Compound, System, Theory, Remark, Activation barrier from reactants adsorbed at infinite separation [eV]
elementary step TiCl₄(ads) + Al(ads) → TiCl₃(ads) + AlCl(ads) on Al-terminated Al₃Ti(110) at a precoverage of 17.1 Al nm⁻², supercell area of 1.4 nm², rev-vdW-DF2, "this method missed its lab check on clean surfaces' barriers; includes a transfer of charge that depends on the cell, and is probably overstated; the surface itself rearranges; the layer rearranges into a higher form than its reference, and a lower one may exist; the path may rise further; only an estimate, as no saddle converged", 0.24
reaction Mo((CH3)3CN)2(N(CH3)2)2* + H* → Mo((CH3)3CN)2(N(CH3)2)* + HN(CH3)2* on Mo(321) precovered with 7.8 H per nm², supercell area of 1.67 nm², optB88-vdW//rev-vdW-DF2, "the same calculation in rev-vdW-DF2 missed its lab check on clean surfaces' barriers; the barrier may be too low, as DFT didn't follow the whole path; DFT didn't follow the whole path", 1.38
Si₃H₈* + I* → SiH₃SiH₂SiH₂* + HI* on the Si-terminated HfSi(210) surface (b < c < a), -, RPBE//rev-vdW-DF2, an adsorbate has partly split, 1.17
conversion of adsorbed AlH(CH₃)₂ and adsorbed RuF₅ into adsorbed AlH(CH₃)₂F and adsorbed RuF₄ on Al/Ru-terminated RuAl(110), -, optB88-vdW//rev-vdW-DF2, "the same calculation in rev-vdW-DF2 missed its lab check; close to its periodic image, so may depend on the cell's size; only an estimate, as no saddle converged", 0.97
the reaction Ru(chd)(CO)3* + O* → Ru(CO)3* + cyclo[CH(O)CH2CH2CHCHCH]* on Ru(10-15), "chd: 1,3-cyclohexadiene", optB88-vdW//rev-vdW-DF2, "the same calculation in rev-vdW-DF2 missed its lab check; the barrier may be far too high, as the path may not begin at the reactant's lowest pose; only an estimate, as no saddle converged", 2.84
the reaction Rh(acac)(cod)* + O* → Rh(CH3C(O)CHC(CH2)O)(cod)* + OH* on Rh(111) precovered with 5.1 O per nm², "1.57 nm² cell, acac: acetylacetonate, cod: 1,5-cyclooctadiene", r2SCAN+rVV10//rev-vdW-DF2, the same calculation in rev-vdW-DF2 missed its lab check on clean surfaces' barriers; the slab's lower magnetic state isn't used, 0.75
reaction Ni(CH2CHCH2)(Cp)* + H* → Ni(CH2CHCH2)* + CpH* on Ni-terminated δ-Ni2Si(100) (axes b < a < c) precovered with 7.6 H per nm², supercell area of 1.05 nm², RPBE//rev-vdW-DF2, "the layer rearranges into a higher form than its reference, and a lower one may exist; an adsorbate's ring lies on the surface, and has nearly left its metal; the barrier may be too low, as DFT didn't follow the whole path; DFT didn't follow the whole path", 0.54
reaction Cu(C2H5)* + H* → Cu* + C2H6* on Al/Cu-terminated η2-CuAl(001) (axes b < c < a), -, RPBE//rev-vdW-DF2, a lower minimum lies just before the saddle, 0.95
the reaction Ir(acac)3* + O* → Ir(CH3C(O)CC(CH3)O)(acac)2* + OH* on Ir(211) precovered with 5.5 O per nm², "1.82 nm² cell, acac: acetylacetonate", rev-vdW-DF2, "this method missed its lab check on clean surfaces' barriers; the layer rearranges into a higher form than its reference, and a lower one may exist; the search may have missed a lower arrangement of the layer", 0.98
step NH₃* + I* → NH₂* + HI* on θ-CuAl₂(101) terminated by Al/Cu, -, rev-vdW-DF2, "this method missed its lab check; only an estimate, as no saddle converged", 1.61
the reaction Al(CH3CH(CH2)CH3)3* + Ni(tmeda)Cl2* → Al(CH3CH(CH2)CH3)3Cl* + Ni(tmeda)Cl* on Al-terminated NiAl(100), tmeda: tetramethylethylenediamine, r2SCAN+rVV10//rev-vdW-DF2, "the same calculation in rev-vdW-DF2 missed its lab check; only an estimate, as no saddle converged", 1.68
reaction HfCp(NH)Cl3* + H* → HfCp(NH)Cl2* + HCl* on Hf/N-terminated HfN(100), -, rev-vdW-DF2, "this method missed its lab check; only an estimate, as no saddle converged; a reactant or product has no intact minimum", 3.37